First-principles data

Formula	Space group	Case	Method	Result	lab value
Mg2Y	P6/mmm	-	GGA-PBEsol	resistivity at 300 K 20.0 μΩ cm	-
CdMgSSe	P3m1	-	r²SCAN	density 3.988 g/cm³; mean distance to the nearest neighbour 2.536 Å; lattice constant a 4.187 Å; lattice constant c 20.38 Å; mean distance from the Mg site to its 4 nearest neighbours 2.543 Å	-
LaAgPt2Zn2	Cccm	on the lattice of LaAgPt2Al2	r²SCAN+SOC	density of states within about 0.4 eV of the Fermi level 0.461 states/eV per atom	-
Ca2AlTaO6	Fm-3m	-	QSGW	computed band gap 6.71 eV	-
MgCd2Zn3Te6	Cm	-	GGA-PBEsol	lowest optical phonon at the zone centre (negative if imaginary) 32.05 cm⁻¹	-
VNi2Al	Fm-3m	-	PBEsol+DMFT	largest lasting moment of a d shell in the paramagnet 0.493 μB; largest instantaneous moment of a d shell 1.953 μB; mass enhancement of the quasiparticles 1.464	-
TiGaSi	Cmcm	+2.4% (001) biaxial strain	r²SCAN+SOC	volume 15.4 Å³ per atom	-
strontium dioxide (SrO2)	C2/c	at 7.5 gigapascals	DD-RSH-CAM	computed band gap 6.57 eV	-
NaSrAlH6	F-43m	-	LDA	computed smallest direct gap 2.178 eV	-
ScCo4Au	F-43m	-	r²SCAN	formation energy -0.21 eV per atom	-
ordered Ge0.75Si0.25	R3m	+2% biaxial (0001) strain at constant perpendicular cell length	GGA-PBEsol	energy relative to the unstrained cell 9.982 meV/atom; mean in-plane stress, positive in tension 3.460 GPa	-
chalcopyrite cadmium germanium diarsenide	-	-	HSE06	volume 25.3 Å³ per atom	-
TiIr2Cu	P4/mmm	-	PET-OMAD-S (machine-learned potential)	shear modulus (Hill average) 117.2 GPa; Young's modulus (Hill average) 302.1 GPa; elastic constant C11 367.4 GPa; elastic constant C12 168.2 GPa; elastic constant C13 184.0 GPa; elastic constant C33 340.4 GPa	-
CoNi	R-3m	-	r²SCAN+rVV10	net magnetic moment 1.25 μB per atom	Co0.5Ni0.5 (alloy, Fm-3m): saturation moment per atom = 1.14 μB
ordered Ga0.5Al0.5BN2	Amm2	+1.6% (001) biaxial strain	mBJ	computed smallest direct gap 4.343 eV	-
VIr2Zn	P4/mmm	-	SCAN+rVV10	volume 13.3 Å³ per atom	-